Computed values

crystal; case; method; magnetic moment from the spin density inside the Mo's atomic spheres at a simulation time of 134.97 fs [μB]; magnetic moment from the spin density inside the Mo's atomic spheres at a simulation time of 176.77 fs [μB]
(110) surface of molybdenum, initially bare, with 14.3 hydrogen atoms added per square nanometer; recoil ejection of Mo from the surface, kick along the outward normal to the Mo atom, which has 10 Mo-Mo and 3 Mo-H bonds to the surface and lies 1.08 Å below the highest atom, 0.84 nm² cell at 0 K, one trajectory after a recoil of 8.582 eV; r²SCAN molecular dynamics; 4.43; 4.51